Computed values

formula & case & functional & remark & out-of-plane IR intensity per cell [km/mol] \\
\hline
(101) surface of α-cristobalite SiO$_{2}$ with 4.9 Q³ silanols/nm² & band of the Si-O stretch of OH bonded to Si (mixed with the motion of the slab's own bonds; the lower in wavenumber of 2 such; one mode per cell) at the reacting site before the step O-HfCl3* + N2H4 → O-HfCl2(NHNH2)* + HCl (earlier: HfCl4 binds at O-H and loses Cl as HCl), 1.6 nm² cell & r2SCAN+rVV10 & not checked against measurements & 38 \\